N3≡Ga• dangling bond near the SiO2/GaN(1-100) interface, 0.7 Å into the GaN from interface 1, total charge 0, reaction: Ga• + H2 → Ga-H + H by r2SCAN+rVV10 (remark: one path at one site in one model; a doubtful saddle; no saddle lies above both ends; not checked against measurements) → ETS relative to neutral DB + H2(g) 1.22 eV
three-Ga-backed N dangling-bond trap near Si3N4 on polar-face GaN, 1.0 Å into the GaN from interface 2, the N face, (000-1), of GaN against Si3N4, total charge 0, reaction: among the atoms of N• + H2, a step that breaks N-Si and forms N-H and Si-N by LC-ωPBE (remark: one path at one site in one model; a more direct path may be much lower; the dangling bond's spin starts on another atom; not checked against measurements) → ETS relative to neutral DB + H2(g) 0.67 eV
near-interface N dangling bond with mixed back bonds (two Ga, one Al) for Si3N4 on polar-oriented Al0.25Ga0.75N, 0.8 Å into the Al0.25Ga0.75N from interface 2, the N face, (000-1), of Al0.25Ga0.75N against Si3N4, total charge 0, reaction: N• + H2 → N-H + H by r2SCAN+rVV10 (remark: one path at one site in one model; the released atom ends up bonded, not free; more than one step, with one saddle converged; not checked against measurements) → ETS relative to neutral DB + H2(g) 0.34 eV